At the r²SCAN+D3(BJ) level, silicon replacing phosphorus (site 2 of 3) in Ga$_7$N$_4$P$_3$ in R3m (with 11.1% silicon) shows a calculated gap between filled and empty levels of 0.000 eV.

According to DFT (PBEsol), a (010)-oriented film of NiAgSe$_3$ (ca. 12 Å thick, in the ordered crystal's own setting, outermost Se sites occupied by S) has a mean distance to the nearest neighbour of 2.329 Å, a height between the outermost atoms of 10.03 Å and a distance from a replaced site to the nearest atom of the rest of the film of 2.369 Å.